Calculated properties

α-cristobalite SiO2(101) with 4.9 single silanols per nm², C atom (in a molecule with no bond to the surface; bonded to 3 H and Si) of intact adsorbed SiMe(OMe)3, coverage 0.61 per nm² | PBEsol ΔSCF on r²SCAN+rVV10 geometries (remark: its lab check passed, but had no case like this) | core-level C 1s binding energy (from the vacuum level of the adsorbate-free surface, calibrated to one measured line) 290.90 eV
amorphous Al2O3 with 7.2 OH per nm², C atom (in C11H24N3Zr; bonded to 3 H and N; one of 6 alike) of reacted ZrCp(NMe2)3 (turned into C11H24N3Zr (with H from the slab, on O)), coverage 0.45 per nm² | HSE06 ΔSCF on r²SCAN+rVV10 geometries (remark: its lab check passed, but had no case like this; one small patch, and a learned potential made the glass; the surface is metastable, as it has a lower form; other products may be lower) | core-level C 1s binding energy (from the vacuum level of the adsorbate-free surface, calibrated to one measured line) 290.87 eV
O-precovered Ru(0001) (0.25 ML, hcp sites, 2×2), C atom (bonded to H, 2 C and Mo, and to Ru of the surface) of intact adsorbed Mo(C6H6)2, coverage 0.99 per nm² | r²SCAN ΔSCF on r²SCAN+rVV10 geometries (remark: its lab check passed, but had no case like this; partly dissociated, with a bond stretched by over 18%; at best metastable, as a reacted form is lower; a bond of the surface opens) | core-level C 1s binding energy (from the Fermi level, calibrated to one measured line) 284.48 eV